At the PBEsol level, α-quartz SiO2 in P3221 (+3% uniaxial strain along [0001]) (remark: doubtful) shows a hole mass (harmonic mean over directions) of 3.098 m_e.
At the r2SCAN+D4 level, Cd2SSe in R3m (+5.4% shear strain between [11-20] and [0001]) shows a hole mass (harmonic mean over directions) of 0.305 m_e.
At the PBE level, KCuH2Te2 in Pm (in the KNaH2Te2 lattice) shows a hole mass (harmonic mean over directions) of 0.772 m_e.
According to PBEsol, Ba3SeTe2 in P3m1 (P3m1 order with 31% unlike pairs) has a hole mass (harmonic mean over directions) of 0.879 m_e and an energy relative to the P-6m2 order with 38% unlike pairs of -5.862 meV/atom.
At the PBE+D3(BJ) level, MgTe in P63mc (P = 4.5 GPa) shows a hole mass (harmonic mean over directions) of 0.459 m_e.
At the PBE+D4 level, ordered Cd0.2Hg0.2Zn0.6Te in Cm shows a hole mass (harmonic mean over directions) of 0.120 m_e.
According to PW91, HfNiSi in F-43m has a hole mass (harmonic mean over directions) of 0.708 m_e, a shear modulus (Hill average) of 89.72 GPa, a Young's modulus (Hill average) of 226.5 GPa, an elastic constant C11 of 274.3 GPa and an elastic constant C12 of 101.1 GPa.
At the SCAN level, SrCeO3 in P3m1 shows a hole mass (harmonic mean over directions) of 3.154 m_e.
At the r2SCAN level, SrPbZrHfO6 in I-4 (remark: doubtful) shows a hole mass (harmonic mean over directions) of 1.633 m_e.
According to PBE+D3(BJ), ordered Ga0.25Al0.75As0.75Sb0.25 in Cm (+1.5% shear deformation between [001] and [010]) has a hole mass (harmonic mean over directions) of 0.191 m_e.
At the PBEsol level, pyrite-type MgTe2 in Pa-3 (+1.5% biaxial strain parallel to (111)) (remark: doubtful) shows a hole mass (harmonic mean over directions) of 0.532 m_e.
At the GFN1-xTB (tight binding) level, α-Si3N4 in P31c (+2.4% biaxial strain in the (10-10) plane) (remark: doubtful) shows a hole mass (harmonic mean over directions) of 3.344 m_e.
At the GLLB-SC level, cubic Cs3Sb shows a hole mass (harmonic mean over directions) of 0.982 m_e.
At the GLLB-SC level, a two-dimensional crystal of SnMgO2 (biaxial strain ε∥ = -1%) (remark: doubtful) shows a hole mass (harmonic mean over directions) of 1.385 m_e.
According to PW91, SnSiC2 in P3m1 (-1% uniaxial strain along [0001]) has a hole mass (harmonic mean over directions) of 0.542 m_e.
At the revPBE level, alpha-quartz GeO2 (+1% biaxial strain parallel to (0001)) (remark: doubtful) shows a hole mass (harmonic mean over directions) of 4.308 m_e.